Computed values

We ran DFT (r2SCAN) on Pd2FeSc3 (P4/mmm) and found that its Sc 3d electron count per atom (filled states) is 1.8, its centroid of the occupied Sc 3d PDOS (EF = 0) is -2.02 eV, its Fe 3d electron count per atom (filled states) is 6.9, its centroid of the occupied Fe 3d PDOS (EF = 0) is -1.83 eV, its Pd 4d electron count per atom (filled states) is 9.3 and its centroid of the occupied Pd 4d PDOS (EF = 0) is -3.70 eV.
When YMg6Ti (P4/mmm) is calculated with DFT (r2SCAN), the Y 4d electron count per atom (filled states) is 3.1, the centroid of the occupied Y 4d PDOS (EF = 0) is -1.21 eV, the Ti 3d electron count per atom (filled states) is 3.3 and the centroid of the occupied Ti 3d PDOS (EF = 0) is -1.02 eV.
We ran DFT (r2SCAN) on SnIn3Pd4Sr2 (P-4m2) and found that its Pd 4d electron count per atom (filled states) is 9.4, its centroid of the occupied Pd 4d PDOS (EF = 0) is -3.07 eV, its In 5s electron count per atom (filled states) is 1.3, its centroid of the occupied In 5s PDOS (EF = 0) is -5.65 eV, its In 5p electron count per atom (filled states) is 2.2 and its centroid of the occupied In 5p PDOS (EF = 0) is -2.44 eV.
We ran DFT (r2SCAN) on Na2MnVSe4 (P2/m) and found that its Mn 3d electron count per atom (filled states) is 5.3, its centroid of the occupied Mn 3d PDOS (EF = 0) is -3.50 eV, its V 3d electron count per atom (filled states) is 3.6, its centroid of the occupied V 3d PDOS (EF = 0) is -1.59 eV, its Se 4p electron count per atom (filled states) is 4.9 and its centroid of the occupied Se 4p PDOS (EF = 0) is -2.86 eV.
When monoclinic CrSrO4 is calculated with DFT (r2SCAN), the Cr 3d electron count per atom (filled states) is 3.9, the occupied Cr 3d band center relative to the valence band maximum is -3.56 eV, the O 2p electron count per atom (filled states) is 4.8 and the occupied O 2p band center relative to the valence band maximum is -1.94 eV.
When Mo2TaSe6 (C2/m) is calculated with r2SCAN+rVV10, the Ta 5d electron count per atom (filled states) is 3.7, the Mo 4d electron count per atom (filled states) is 5.2, the centroid of the occupied Mo 4d PDOS (EF = 0) is -3.14 eV, the Se 4p electron count per atom (filled states) is 4.3 and the centroid of the occupied Se 4p PDOS (EF = 0) is -3.55 eV.
We ran r2SCAN+rVV10 on ZnYTlSe3 (Cmcm) and found that its Se 4p electron count per atom (filled states) is 4.8 and its occupied Se 4p band center relative to the valence band maximum is -2.14 eV.
When Pd5SrAs2 (Immm) is calculated with DFT (r2SCAN), the Pd 4d electron count per atom (filled states) is 9.3, the centroid of the occupied Pd 4d PDOS (EF = 0) is -3.03 eV, the As 4s electron count per atom (filled states) is 1.6, the centroid of the occupied As 4s PDOS (EF = 0) is -11.99 eV, the As 4p electron count per atom (filled states) is 3.7 and the centroid of the occupied As 4p PDOS (EF = 0) is -4.40 eV.
We ran r2SCAN+rVV10 on ThLiNaBr6 (P-31c) and found that its Th 6d electron count per atom (filled states) is 2.1, its Th 5f electron count per atom (filled states) is 0.6, its occupied Th 5f band center relative to the valence band maximum is -0.72 eV, its Br 4p electron count per atom (filled states) is 5.4 and its occupied Br 4p band center relative to the valence band maximum is -1.09 eV.
When C16H14CuN8 (P21/c) is calculated with r2SCAN+rVV10, the Cu 3d electron count per atom (filled states) is 9.3, the occupied Cu 3d band center relative to the valence band maximum is -2.43 eV, the C 2p electron count per atom (filled states) is 2.7, the occupied C 2p band center relative to the valence band maximum is -5.44 eV, the N 2p electron count per atom (filled states) is 3.6 and the occupied N 2p band center relative to the valence band maximum is -4.32 eV.
We ran DFT (r2SCAN) on VTi5C3 (Cmmm) and found that its Ti 3d electron count per atom (filled states) is 2.8, its centroid of the occupied Ti 3d PDOS (EF = 0) is -1.90 eV, its V 3d electron count per atom (filled states) is 3.8, its centroid of the occupied V 3d PDOS (EF = 0) is -1.94 eV, its C 2p electron count per atom (filled states) is 3.4 and its centroid of the occupied C 2p PDOS (EF = 0) is -3.52 eV.
When Ga2IrRu (P4/mmm) is calculated with DFT (r2SCAN), the Ru 4d electron count per atom (filled states) is 7.5, the centroid of the occupied Ru 4d PDOS (EF = 0) is -2.13 eV, the Ir 5d electron count per atom (filled states) is 8.1, the centroid of the occupied Ir 5d PDOS (EF = 0) is -3.04 eV, the Ga 4s electron count per atom (filled states) is 0.9 and the centroid of the occupied Ga 4s PDOS (EF = 0) is -7.90 eV.
When C7H8Cl2Pt (C2/c) is calculated with r2SCAN+rVV10, the Pt 5d electron count per atom (filled states) is 8.3, the occupied Pt 5d band center relative to the valence band maximum is -2.26 eV, the C 2p electron count per atom (filled states) is 3.0, the H 1s electron count per atom (filled states) is 0.7, the occupied H 1s band center relative to the valence band maximum is -5.64 eV and the Cl 3p electron count per atom (filled states) is 5.5.
When Ti3Ag3S8 (R-3m) is calculated with DFT (r2SCAN), the Ag 4d electron count per atom (filled states) is 9.7, the centroid of the occupied Ag 4d PDOS (EF = 0) is -3.91 eV, the Ti 3d electron count per atom (filled states) is 2.6, the centroid of the occupied Ti 3d PDOS (EF = 0) is -3.23 eV, the S 3p electron count per atom (filled states) is 4.7 and the centroid of the occupied S 3p PDOS (EF = 0) is -3.30 eV.
When PbB5O7F3 (Cmc21) is calculated with DFT (r2SCAN), the O 2p electron count per atom (filled states) is 4.9, the occupied O 2p band center relative to the valence band maximum is -3.34 eV, the F 2p electron count per atom (filled states) is 5.5 and the occupied F 2p band center relative to the valence band maximum is -3.74 eV.
We ran DFT (r2SCAN) on SnHf2C MAX phase (P63/mmc) and found that its Hf 5d electron count per atom (filled states) is 3.0, its Sn 5s electron count per atom (filled states) is 1.4, its centroid of the occupied Sn 5s PDOS (EF = 0) is -7.91 eV, its Sn 5p electron count per atom (filled states) is 2.8, its centroid of the occupied Sn 5p PDOS (EF = 0) is -3.42 eV and its C 2p electron count per atom (filled states) is 3.3.
We ran DFT (r2SCAN) on NiAsTe (P21/c) and found that its Te 5s electron count per atom (filled states) is 1.9, its centroid of the occupied Te 5s PDOS (EF = 0) is -12.10 eV, its Te 5p electron count per atom (filled states) is 4.1 and its centroid of the occupied Te 5p PDOS (EF = 0) is -4.03 eV.
When GaCr6ScGe5 (Pm) is calculated with DFT (r2SCAN), the Sc 3d electron count per atom (filled states) is 1.9, the centroid of the occupied Sc 3d PDOS (EF = 0) is -2.26 eV, the Cr 3d electron count per atom (filled states) is 5.1, the centroid of the occupied Cr 3d PDOS (EF = 0) is -2.28 eV, the Ga 4s electron count per atom (filled states) is 1.2 and the centroid of the occupied Ga 4s PDOS (EF = 0) is -6.40 eV.
We ran DFT (r2SCAN) on CaAl2Si2O7(OH)2·H2O (Cmcm) and found that its Al 3p electron count per atom (filled states) is 0.7, its occupied Al 3p band center relative to the valence band maximum is -4.14 eV, its H 1s electron count per atom (filled states) is 0.3, its occupied H 1s band center relative to the valence band maximum is -6.63 eV, its Si 3p electron count per atom (filled states) is 0.9 and its occupied Si 3p band center relative to the valence band maximum is -4.25 eV.
We ran DFT (r2SCAN) on PtCoGe2 (P21/m) and found that its Ge 4p electron count per atom (filled states) is 2.8 and its centroid of the occupied Ge 4p PDOS (EF = 0) is -4.15 eV.
We ran DFT (r2SCAN) on GaAu3Ba2 (Fmmm) and found that its Ga 4p electron count per atom (filled states) is 2.6 and its centroid of the occupied Ga 4p PDOS (EF = 0) is -2.32 eV.
We ran DFT (r2SCAN) on Sr2ScInS5 (Cmc21) and found that its Sc 3d electron count per atom (filled states) is 1.6, its In 5s electron count per atom (filled states) is 0.9, its occupied In 5s band center relative to the valence band maximum is -6.45 eV, its In 5p electron count per atom (filled states) is 1.6, its S 3p electron count per atom (filled states) is 5.0 and its occupied S 3p band center relative to the valence band maximum is -1.80 eV.
We ran DFT (r2SCAN) on Hf6RhGa2 (P-62m) and found that its Hf 5d electron count per atom (filled states) is 3.0, its centroid of the occupied Hf 5d PDOS (EF = 0) is -1.73 eV, its Rh 4d electron count per atom (filled states) is 8.2, its centroid of the occupied Rh 4d PDOS (EF = 0) is -3.47 eV, its Ga 4s electron count per atom (filled states) is 1.1 and its centroid of the occupied Ga 4s PDOS (EF = 0) is -6.55 eV.
When InLa2Si2 (Pbam) is calculated with DFT (r2SCAN), the La 5d electron count per atom (filled states) is 2.2, the centroid of the occupied La 5d PDOS (EF = 0) is -2.20 eV, the La 4f electron count per atom (filled states) is 0.2, the centroid of the occupied La 4f PDOS (EF = 0) is -1.60 eV, the In 5s electron count per atom (filled states) is 1.3 and the centroid of the occupied In 5s PDOS (EF = 0) is -5.21 eV.
We ran r2SCAN+rVV10 on NiLa2P (Cmcm) and found that its La 5d electron count per atom (filled states) is 2.1, its centroid of the occupied La 5d PDOS (EF = 0) is -2.19 eV, its La 4f electron count per atom (filled states) is 0.2, its centroid of the occupied La 4f PDOS (EF = 0) is -1.88 eV, its Ni 3d electron count per atom (filled states) is 8.9 and its centroid of the occupied Ni 3d PDOS (EF = 0) is -1.75 eV.
We ran DFT (r2SCAN) on Ir5WNb4 (P4/mmm) and found that its Nb 4d electron count per atom (filled states) is 4.2, its centroid of the occupied Nb 4d PDOS (EF = 0) is -2.68 eV, its W 5d electron count per atom (filled states) is 4.8, its centroid of the occupied W 5d PDOS (EF = 0) is -3.24 eV, its Ir 5d electron count per atom (filled states) is 7.9 and its centroid of the occupied Ir 5d PDOS (EF = 0) is -3.29 eV.
When LaZrZn4 (P6/mmm) is calculated with DFT (r2SCAN), the Zn 3d electron count per atom (filled states) is 9.9 and the centroid of the occupied Zn 3d PDOS (EF = 0) is -7.20 eV.
We ran DFT (r2SCAN) on YCe9O20 (P-1) and found that its O 2p electron count per atom (filled states) is 4.6 and its centroid of the occupied O 2p PDOS (EF = 0) is -1.50 eV.
We ran DFT (r2SCAN) on Y2ZnS4 (Pnma) and found that its Y 4d electron count per atom (filled states) is 1.7, its Zn 3d electron count per atom (filled states) is 10, its occupied Zn 3d band center relative to the valence band maximum is -5.87 eV, its S 3p electron count per atom (filled states) is 4.9 and its occupied S 3p band center relative to the valence band maximum is -1.77 eV.
We ran DFT (r2SCAN) on ordered PdIn0.5Ga0.5 (P21) and found that its Ga 4s electron count per atom (filled states) is 1.1, its centroid of the occupied Ga 4s PDOS (EF = 0) is -6.51 eV, its Ga 4p electron count per atom (filled states) is 2.1 and its centroid of the occupied Ga 4p PDOS (EF = 0) is -3.59 eV.
We ran r2SCAN+rVV10 on Ca(BF4)2 (R-3) and found that its B 2p electron count per atom (filled states) is 0.8, its occupied B 2p band center relative to the valence band maximum is -4.45 eV, its F 2p electron count per atom (filled states) is 5.6 and its occupied F 2p band center relative to the valence band maximum is -2.09 eV.
When In4RuSc5 (P4/mmm) is calculated with DFT (r2SCAN), the Sc 3d electron count per atom (filled states) is 1.9, the centroid of the occupied Sc 3d PDOS (EF = 0) is -1.67 eV, the Ru 4d electron count per atom (filled states) is 7.5, the centroid of the occupied Ru 4d PDOS (EF = 0) is -2.21 eV, the In 5s electron count per atom (filled states) is 1.2 and the centroid of the occupied In 5s PDOS (EF = 0) is -5.94 eV.